First-principles data

DFT-PBEsol gives the band of the bend of OH bonded to Si (mixed with the motion of the slab's own bonds; Si-O stretch of OH bonded to Si; the lower in wavenumber of 2 such; 2 modes per cell) at the reacting site before the step O-HfCl3* + O → O-HfOCl2* + Cl (earlier: HfCl4 binds at O-H and loses Cl as HCl) on α-cristobalite SiO2(101) with 4.9 single silanols per nm² (1.6 nm² cell) (remark: not checked against measurements; less sure, as it couples to atoms that were held; rough, from few k-points) an infrared intensity (per cell, summed over both in-plane directions) of 370 km/mol.
DFT-PBEsol gives the band of the umbrella of GeH3 bonded to Si (2 modes per cell) at the reacting site after the step Ge2H6(g) → GeH3* + GeH3* (at two top atoms that face each other across a trough (bare Si and bare Si)) on otherwise H-terminated Si(110) (slab model with a cell area of 1.3 nm²) (remark: not checked against measurements; the product may have lower forms; rough, from few k-points) an infrared intensity (per cell, summed over both in-plane directions) of 200 km/mol.
DFT-PBEsol predicts that the band of the bend of OH bonded to two Hf (the highest in wavenumber of 3 such; one mode per cell) at the reacting site after the step N-H* + HfCl4 → N-HfCl3* + HCl on aminated monoclinic HfO2(001), with 3.8 bridging NH2 and 3.8 bridging OH per nm² (1.1 nm² cell) (remark: not checked against measurements; the product may have lower forms; rough, from few k-points) has an infrared intensity (per cell, summed over both in-plane directions) of 130 km/mol.